| formula | space group | system | theory | volume [Å³/atom] |
|---|---|---|---|---|
| Sn3TeSe3S2 | R3 | - | r2SCAN meta-GGA | 28.1 |
| TiCs2Br3I3 | R3m | - | TPSS | 43.2 |
| ruthenium cobalt nickel silicide (RuCoNiSi6) | P3m1 | ε_biax = -1.5% in the (0001) plane | MACE-MPA-0 (machine-learned potential) | 13.6 |
| MgSnN2 (magnesium tin nitride) | P3m1 | at 8 GPa | MACE-MPA-0 (machine-learned potential) | 13.7 |